Task: estimate the DFT-r2SCAN result for ordered Cs2Te1.5Se0.5S (P1, no. 1).
Answer: electronic permittivity by r2SCAN 5.39

Q: What does DFT-r2SCAN give for monoclinic aluminum orthoniobate?
A: The electronic permittivity by r2SCAN is 3.90.

Q: What does DFT-r2SCAN give for ordered Ge0.5Si0.5As (R3m, no. 160)?
A: The electronic permittivity by r2SCAN is 10.24.

Task: estimate the DFT-r2SCAN result for K3S3SeTa (R3c, no. 161).
Answer: electronic permittivity by r2SCAN 3.67

Task: estimate the DFT-r2SCAN result for silver aluminum ditelluride (AgAlTe2) (P-4m2, no. 115).
Answer: electronic permittivity by r2SCAN 7.60

Task: estimate the DFT-r2SCAN result for InGa3O6 (Cm).
Answer: electronic permittivity by r2SCAN 3.88

Q: What does DFT-r2SCAN give for KTmO2 (P63/mmc)?
A: The electronic permittivity by r2SCAN is 3.32.

Task: estimate the DFT-r2SCAN result for NaAlTe2 (I4/mcm).
Answer: electronic permittivity by r2SCAN 6.62